Calculated properties

## Sr4As2O (I4/mmm, tetragonal), C_As
r²SCAN+rVV10 with HSE06 band edges results
zero phonon line (hole capture at charge -1): 1.11 eV
relaxation energy (hole capture at charge -1): 0.43 eV
mean phonon energy (hole capture at charge -1): 22 meV
classical barrier to nonradiative capture (hole capture at charge -1): 0.27 eV
emission peak if radiative (hole capture at charge -1): 0.68 eV
emission width at 300 K (hole capture at charge -1): 0.36 eV

## Cu2MgSiSeS3 (Cm, monoclinic), F_Se, at the chemical potential limit most favorable to the defect
r²SCAN with HSE06 band edges results
formation energy with Fermi level in mid gap: 2.22 eV

## W3Mo (Immm), neutral W vacancy, site 2a at 0 0 0, W-rich
r2SCAN results
unrelaxed formation energy: 3.51 eV
change of net moment: 0.0 μB

## baddeleyite-type HfO2, Ag_Hf
DD-RSH-CAM results
transition level above valence band (+1/0): 0.62 eV
transition level below conduction band (+1/0): 6.25 eV
transition level above valence band (0/-1): 1.56 eV
transition level below conduction band (0/-1): 5.31 eV
transition level above valence band (-1/-2): 2.31 eV
transition level below conduction band (-1/-2): 4.56 eV

## C20H14N2O8 (P-1), O vacancy, site 2i at 0.41 0.41 0.39, in equilibrium with the phases into which the crystal would decompose
r²SCAN+rVV10 with HSE06 band edges results
formation energy with Fermi level in mid gap: 0.60 eV

## Ba2MgGa2P4 (C2/m, monoclinic), K_Ba, at the chemical potential limit most favorable to the defect
r²SCAN with HSE06 band edges results
remark: Its formation energy is below zero at every Fermi level, so either the crystal takes up this defect in bulk, or a competing phase that would limit it isn't listed
formation energy with Fermi level at valence band top (charge +1): -0.73 eV
formation energy with Fermi level at valence band top (charge -1): 0.42 eV

## Sr6PdP (C2/m, monoclinic)
r²SCAN+rVV10 results
layer spacing in the crystal: 6.52 Å
shortest contact between layers: 4.43 Å

## Sc4P3S(110) slab (Cmmm, orthorhombic), outermost layer a half-occupied layer of PS, subsurface 2 Sc
r2SCAN results
work function: 4.98 eV